DFT results

| crystal | symmetry | system | theory | remark | energy relative to the P$\bar{6}$2m phase [meV per atom] |
|---|---|---|---|---|---|
| Ca$_{2}$In | Cmcm | - | HSE | doubtful: it includes the strain energy of another functional's geometry | 105.7 |
| KS | P63/mmc | started as wurtzite | rSCAN | doubtful: it includes the strain energy of another functional's geometry | 769.8 |